DFT results

With PBEsol, we obtain for MgMoAu₂ [P4/mmm] a C33 of 193.1 GPa, a C44 of 85.74 GPa, a Poisson's ratio from the Hill-averaged bulk and shear moduli of 0.353, a longitudinal sound speed in the polycrystalline material of 4.087 km/s, a speed of sound (shear waves, polycrystal) of 1.949 km/s and a Debye temperature from elastic wave velocities of 257.3 K. Calculations on Sc4FeRu3In4 [Imm2] with r2SCAN (remark: doubtful: a missing or small moment may come from starting with too little spin, or none) yield an average volume per atom of 17.9 Å³/atom. Calculations on α-lead dioxide (-1% uniaxial strain along [100]) with PBEsol yield a total energy per atom referenced to zero strain of 0.353 meV/atom and a uniaxial normal stress (compression negative) of -0.807 GPa. With r2SCAN, we obtain for AgCd₂BO₄ [I-42m] (on the lattice of AgZn2BO4) a calculated bandgap energy of 0.65 eV. Calculations on GeTiO₄ [Cmmm] with PET-OMAD-S (machine-learned potential) yield an incompressibility of 220 GPa. Calculations on CaZr₂SeO₈ [Cmmm] with PBEsol yield a calculated bandgap energy of 1.06 eV. Calculations on ScAl₄Sb₃P₂ [P1] with LDA yield a hole effective mass (harmonic mean over directions) of 0.681 mₑ and a ΔE_mix vs. I-4 ScAl₄P₅ and I-4 ScAl₄Sb₅ of 30.96 meV/atom. With PBEsol, we obtain for Ti₈MgCd₃ [C2/m] an arithmetic mean of the Voigt and Reuss shear moduli of 36.96 GPa, an aggregate Young's modulus Y (VRH) of 98.21 GPa, a highest zone-center phonon frequency of the computed cell of 294.5 cm-1, a ΔE_mix vs. I4/mmm Ti₂Mg and I4/mmm Ti₂Cd of -10.73 meV/atom, a Poisson's ratio from the Hill-averaged bulk and shear moduli of 0.329 and a longitudinal sound speed in the polycrystalline material of 4.987 km/s.